{"formula": "TiBaF6", "sg": "No. 225", "xc": "r²SCAN+U+rVV10", "smallest splitting between the lowest and next conduction bands near the conduction band minimum [eV]": 0.00, "effective electron mass mn* in the direction of lowest mass [m_e]": 7.64, "electron effective mass in the heaviest direction [m_e]": 7.64, "absolute CBM offset between spin channels [eV]": 0.00, "splitting between the lowest and next conduction bands at the conduction band minimum [eV]": 0.18, "smallest energy separation to the next band among states near the valence band maximum [eV]": 0.00}
{"formula": "K2TiF6", "sg": "P-3m1", "xc": "r²SCAN+U+rVV10", "smallest splitting between the lowest and next conduction bands near the conduction band minimum [eV]": 0.00, "effective electron mass mn* in the direction of lowest mass [m_e]": 23.41, "electron effective mass in the heaviest direction [m_e]": 42.35, "absolute CBM offset between spin channels [eV]": 0.00, "splitting between the lowest and next conduction bands at the conduction band minimum [eV]": 0.06, "smallest energy separation to the next band among states near the valence band maximum [eV]": 0.00}